hydroxylated α-Al2O3(0001), with 15.3 bridging OH per nm², Al atom (bonded to 3 O and Al of the surface) of the adsorbed product of the step O-H* + (O)2AlEt* → (O)3Al* + C2H6 (earlier: AlEt3 monomer binds at O-H and loses Et as C2H6, then the grafted group loses Et as C2H6 to another O-H), coverage 0.73 per nm² / PBEsol ΔSCF on r2SCAN+rVV10 geometries (remark: its lab check passed, but had no case like this; the product may have lower forms) / Al 2p3/2 core-level shift with respect to the substrate line: -0.05 eV